Computed values

reaction Rh(EtCp)(cod)* → Rh(cyclo[C(CHCH3)CHCHCHCH])(cod)* + H* on Rh(100), cod: 1,5-cyclooctadiene by harmonic transition-state theory on rev-vdW-DF2 (remark: this method missed its lab check on barriers; an adsorbed state has a lower form, perhaps behind a barrier) → log10 k_f(200 °C) in s⁻¹ 11.4, log10 k_f(300 °C) in s⁻¹ 11.6, log10 k_f(400 °C) in s⁻¹ 11.8
the reaction Ir(C2H4)2(Cp)* → Ir(cyclo[CCHCHCHCH])(C2H4)2* + H* on Ir(211) precovered with 1.6 (Cp) per nm², 1.82 nm² cell by harmonic transition-state theory on RPBE//rev-vdW-DF2 (remark: an adsorbate's ring lies on the surface, and has nearly left its metal; may be too fast, as any rise to the separated fragments isn't counted; the reactant is unbound in this method, so this means little) → log10 k_f(200 °C) in s⁻¹ 9.3, log10 k_f(300 °C) in s⁻¹ 10.0, log10 k_f(400 °C) in s⁻¹ 10.5
the reaction CH3OH* → CH3O* + H* on Mo(110) precovered with 2.3 acac per nm², 1.75 nm² cell, acac: acetylacetonate by harmonic transition-state theory on rev-vdW-DF2 (remark: this method missed its lab check on clean surfaces' barriers; the layer has a lower arrangement that the search missed; the barrier may be too high, as the path starts above the reactants' lowest state) → log10 k_f(200 °C) in s⁻¹ 9.0, log10 k_f(300 °C) in s⁻¹ 9.8, log10 k_f(400 °C) in s⁻¹ 10.3, lg(k_rev/s⁻¹) at 300 °C, site-normalised, unit coverages -2.4